Computed values

Within r2SCAN+U, double perovskite bismuth nickel manganese oxide (space group P21/c) is found to have a K of 134 GPa. BaCu6As2 (space group P4/mmm) was studied in r²SCAN, where its K equals 76 GPa. SrHfO3 (space group Cmcm) was studied in r²SCAN, where its K equals 167 GPa. Within r²SCAN, BaTaO2N (barium tantalum oxynitride) (space group P4/mmm) is found to have a K of 204 GPa. Within r²SCAN, DyNiSb2 (space group P4/nmm) is found to have a K of 80 GPa.